tetragonal AlCu2RuSi (space group No. 123) by DFT (r2SCAN) => density 7.65 g/cm³, cohesive energy 4.86 eV/atom, states at Fermi level 0.192 per eV per atom
rhombohedral W2SnBa4O12 (space group No. 166) by DFT (PBEsol) => density 7.71 g/cm³
tetragonal SnF2 (space group No. 127) by r2SCAN+rVV10 => density 5.26 g/cm³, cohesive energy 4.03 eV/atom, states at Fermi level 0.003 per eV per atom [lab value: SnF2 (C2/c): cohesive energy 3.81 eV per atom (heats of formation); SnF2 (monoclinic, C2/c): density 4.78 g/cm³ (292 K)]
trigonal CrTlSe2 (space group No. 164) by DFT (r2SCAN) => density 7.24 g/cm³, energy above competing phases -5 meV/atom, cohesive energy 3.38 eV/atom
tetragonal NiScC (space group No. 131) by r2SCAN+rVV10 => density 4.97 g/cm³, energy above competing phases 47 meV/atom, cohesive energy 6.08 eV/atom, states at Fermi level 0.40 per eV per atom
orthorhombic BeCsH3 (space group No. 71) by r2SCAN+rVV10 => density 2.58 g/cm³, cohesive energy 2.68 eV/atom
orthorhombic CsBrF (space group No. 51) by DFT (r2SCAN) => density 4.19 g/cm³, cohesive energy 2.89 eV/atom
triclinic Li2WO4·H2O (space group No. 1) by DFT (r2SCAN) => density 3.80 g/cm³, cohesive energy 4.99 eV/atom
rhombohedral BaCN2 (space group No. 160) by DFT (r2SCAN) => density 3.63 g/cm³, energy above competing phases 41 meV/atom, cohesive energy 5.71 eV/atom [lab value: BaCN2 (orthorhombic, Pn21a or Pnma): density 3.11 g/cm³ (single crystal, X-ray density, X-ray diffraction)]
Au2SbP2 (space group C2/m) by DFT (r2SCAN) => density 8.91 g/cm³, energy above competing phases -4 meV/atom, cohesive energy 3.37 eV/atom, states at Fermi level 0.02 per eV per atom
Cs2Cu2SnO4 (space group C2) by DFT (r2SCAN) => density 4.70 g/cm³, energy above competing phases 131 meV/atom, cohesive energy 3.86 eV/atom
SrUO4 (space group R-3m) by DFT (r2SCAN) => density 7.86 g/cm³, cohesive energy 6.55 eV/atom